DFT results

## 3C-SiC (space group No. 216), ruthenium substitutional on silicon (Ru_Si), spin magnetic moments of 1 and 0 μB in charge states +1 and 0, respectively
r2SCAN results
remark: such energies were too low in their lab check
classical (Franck-Condon) emission energy for radiative electron capture at charge +1: 0.96 eV
vertical electron photoionization energy of the defect in charge state 0: 1.38 eV
vertical emission energy for recombination of a valence band hole with the defect in charge state 0: 0.34 eV
vertical hole photoionization energy of the defect in charge state +1: 0.76 eV

## cubic diamond (C), oxygen at a substitutional site (O_C), spin magnetic moments of 1 and 0 μB in charge states -1 and -2, respectively
HISS results
remark: such values missed their lab check
classical (Franck-Condon) emission energy for radiative electron capture at charge -1: 0.08 eV
vertical electron photoionization energy of the defect in charge state -2: 0.53 eV
vertical emission energy for recombination of a valence band hole with the defect in charge state -2: 5.49 eV
vertical hole photoionization energy of the defect in charge state -1: 5.94 eV

## HfZrO4 (space group Pc), interstitial N, net spin 0 μB at charge -1 and 1 μB at charge -2
HSE06 results
remark: one charge is never the lowest (negative U); the host also self-traps holes; such energies were too low in their lab check
vertical emission energy for recombination of a valence band hole with the defect in charge state -2: 1.23 eV

## beta-Ga₂O₃, oxygen self-interstitial (Oᵢ), spin magnetic moments of 1 and 0 μB in charge states +1 and 0, respectively
r2SCAN results
remark: such energies were too low in their lab check
classical (Franck-Condon) emission energy for radiative electron capture at charge +1: 0.87 eV

## monoclinic HfO2 (space group P21/c), Ba on Hf's site next to interstitial H, net spin 0 μB at charge +1 and 1 μB at charge 0
HISS results
remark: a lower electronic state was found; one charge is never the lowest (negative U); such values missed their lab check
classical (Franck-Condon) emission energy for radiative electron capture at charge +1: 0.09 eV